{"compound": "amorphous In-Zn mixed oxide with a molar In-to-Zn ratio of 1:5", "system": "Zn atom (bonded to 4 O at 1.94 to 2.00 Å), undefected host, quenched structure no. 5", "method": "r²SCAN with semicore states", "remark": "such values missed their lab check; a learned potential made the glass", "QCC C_Q for Zn-67 [MHz]": 23.7}
{"compound": "sapphire (Al₂O₃)", "system": "substitutional Y impurity at the Al site paired with a substitutional Zr impurity at the Al site, charge -1, spin 1, about C1 symmetry, nucleus: Zr with 6 O at 2.09 to 2.22 Å, part of the defect and with the most spin", "method": "PBEsol on HSE06 geometries", "spin-up minus spin-down electron count in the atom's Voronoi cell [electrons]": 1.016}
{"compound": "Al(CH₃)₂Cl* → Al(CH₃)Cl* + CH₃* over NiAl(110) terminated by Al and Ni, CH₃ precoverage 7.5 nm⁻²", "system": "supercell area of 0.94 nm²", "method": "harmonic transition-state theory on rev-vdW-DF2", "remark": "this method missed its lab check on clean surfaces' barriers; the layer has a lower arrangement that the search missed; the barrier may be far too high, as the path may not begin at the reactant's lowest pose; the saddle has no imaginary mode on a rigid slab; the layer rearranges into a higher form than its reference, and a lower one may exist; may be too fast, as any rise to the separated fragments isn't counted", "log10(reaction probability per collision from the gas) at 300 °C, site blocking by the layer ignored": -12.1}
{"compound": "a-InGaZnO (In:Ga:Zn = 3:1:2)", "system": "H atom (neighbours Zn at 1.62 Å (which has 3 O), In at 2.07 Å (5 O); nearest O at 2.64 and 2.76 Å) at an O vacancy holding one H (charge -1; as H on metal; the missing O was bonded to 1 In, 1 Ga and 2 Zn; nearest metals Ga at 2.0 Å, Zn at 2.1 Å, Zn at 2.1 Å, In at 2.5 Å and Ga at 3.3 Å)", "method": "r²SCAN", "remark": "such values missed their lab check, which had only other elements; a learned potential made the glass; it may ionize in a larger cell; metals trap two of the electrons, and in HSE06 such forms are almost never as stable as charge +1", "²H C_Q [MHz]": 0.067, "quadrupole asymmetry parameter η": 0.15}
{"compound": "amorphous In-Ga mixed oxide with a molar In-to-Ga ratio of 3:1", "system": "In atom (with a share of the trapped electrons; neighbours O at 2.12, 2.26, 2.41, 2.46 and 2.53 Å; nearest metal Ga at 3.24 Å; 1.85 Å from the defect) at an O vacancy (charge 0; the missing O was bonded to 2 In and 1 Ga; nearest metals In at 1.9 Å, In at 2.1 Å, Ga at 2.1 Å, In at 3.4 Å and In at 3.5 Å)", "method": "HSE06 ΔSCF on r²SCAN geometries", "remark": "not checked against measurements; a learned potential made the glass; it may ionize in a larger cell", "In 3d core-level shift (CLS) from the mean In binding energy in the pristine film [eV]": -0.54}
{"compound": "amorphous Ga2O3", "system": "Ga atom (neighbours O at 1.88, 1.88, 2.04 and 2.05 Å; H at 1.55 Å; nearest metal Ga at 2.89 Å; 1.55 Å from the defect) at an O vacancy holding one H (charge -1; as H on metal; the missing O was bonded to 3 Ga; nearest metals Ga at 1.5 Å, Ga at 1.8 Å, Ga at 2.2 Å, Ga at 3.3 Å and Ga at 3.4 Å)", "method": "LAK ΔSCF on r²SCAN geometries", "remark": "not checked against measurements; a learned potential made the glass; metals trap two of the electrons; without the cell's charged background, about 0.2 eV higher per unit of positive charge", "Ga 2p core-level shift (CLS) from the mean Ga binding energy in the pristine film [eV]": -0.50}
{"compound": "amorphous InGaZnO₄ with a low mass density of 5.53 g cm⁻³", "system": "O atom (neighbours Ga at 1.81 Å (which has 4 O), In at 2.11 Å (6 O), In at 2.34 Å (5 O); 3.36 Å from the defect) at an O vacancy (charge +2; the missing O was bonded to 1 Ga and 2 Zn; nearest metals Zn at 2.3 Å, Ga at 2.3 Å, Ga at 3.0 Å, Zn at 3.2 Å and Ga at 3.8 Å), broadened by 1 eV, energy scale aligned to the experimental peak of ZnO", "method": "r²SCAN with a full core hole", "remark": "such values missed their lab check; a learned potential made the glass; includes a lasting rearrangement of the glass", "O K-edge absorption threshold (taken at a cross-section of 0.25 Mb) [eV]": 531.57, "O K-edge absorption centroid position in the 528–548 eV window [eV]": 538.35, "O K-edge XAS peak position (1st of 3 peaks) [eV]": 533.2, "hν at the 2nd of 3 O K-edge absorption maxima [eV]": 536.0, "O K-edge photoabsorption peak location (no. 3 of 3) [eV]": 543.9}
{"compound": "gas-phase dissociative electron attachment e⁻ + ScCl2(OSiMe3) → ScCl2 + OSiMe3⁻", "method": "CCSD(T)//ωB97X-D3(BJ)", "remark": "not checked against measurements", "thermodynamic threshold energy at 0 K [eV]": 3.26}